DFT results

1. amorphous InGaZnO4 of low density (5.53 g/cm³), Ga atom (bonded to 5 O; 3.78 Å from the defect) at interstitial H (charge -1; as H on metal; nearest metals In at 1.9 Å, In at 2.3 Å, Ga at 3.2 Å, In at 3.2 Å and In at 3.3 Å): HSE06 on r²SCAN geometries (remark: such values missed their lab check; a learned potential made the glass; usually not the lowest form at this charge; the sign means little, as η is near 1) NQCC C_Q for Ga-71 6.5 MHz